First-principles data

Crystal; Space group; Case; Method; Remark; Result
IrCu3Al5; Imm2; (010) surface, 13.0 Å film; DFT-PBE; doubtful: it includes the strain energy of another functional's geometry; surface energy 1.1 J/m²
In₃NP₂; #156; (11-20) slab, 3.9 Å film; r²SCAN+D4; -; surface energy 0.6 J/m²
Ge; -; neutral lattice vacancy (V_Ge), 32-atom cell; DFT-PBEsol; -; density of states within about 0.4 eV of the Fermi level 0.232 states/eV per atom
In₃Ga₂P₄As; #160; -; SevenNet-l3i5 (machine-learned potential); -; volume 25 Å³ per atom